Calculated properties

Task: estimate the r²SCAN+rVV10 result for H adsorbed on clean Nb(110), coverage 3.3 nm⁻² (simulation cell with a 0.92 nm² cross-section parallel to the surface) (remark: from a provisional projection).
Answer: average ICOHP of the H-Nb bonds for added H coordinated to 3 Nb -1.65 eV and ICOBI bond index of the H–Nb bonds, averaged over added H with Nb coordination number 3 0.25